Calculated properties

| compound | system | theory | remark | result |
|---|---|---|---|---|
| clean (100)-oriented TiN surface | reaction Ru(acac)2(CO)2 → C12H13O6Ru* + H* (by C-H scission, with the H going to the surface's N; Ru(acac)2(CO)2 = bis(acetylacetonato)dicarbonylruthenium) at a full inhibitor layer of aniline (bound by aniline → C6H6N* + ½ H2; 4.5 per nm²), 1.78 nm² cell, gas at 10 Pa | transition-state theory on rev-vdW-DF2//r2SCAN+rVV10 | not checked against measurements; from a constrained structure, not a true saddle; the final products' energy is unknown; with estimated vibrations | log10 of the site-normalised net rate (s⁻¹) at 150 °C, parallel reactions not considered -49.5; log10 of the site-normalised net rate (s⁻¹) at 250 °C, parallel reactions not considered -41.1; log10 of the site-normalised net rate (s⁻¹) at 350 °C, parallel reactions not considered -35.3 |
| β-Si3N4(0001) with 6.0 Si-H and 6.0 NH per nm² | reaction Si-H* + Ru(EtCp)2 → Si-Ru(EtCp)* + EtCpH (Ru(EtCp)2 = bis(ethylcyclopentadienyl)ruthenium), 1.50 nm² cell, gas at 10 Pa | transition-state theory on optB88-vdW//r2SCAN+rVV10 | r2SCAN+rVV10 missed its lab check on sticking probabilities | log10 of the site-normalised net rate (s⁻¹) at 150 °C, parallel reactions not considered -21.0; log10 of the site-normalised net rate (s⁻¹) at 250 °C, parallel reactions not considered -17.2; log10 of the site-normalised net rate (s⁻¹) at 350 °C, parallel reactions not considered -14.5; log10 of the site-normalised net rate (s⁻¹) at 450 °C, parallel reactions not considered -12.6 |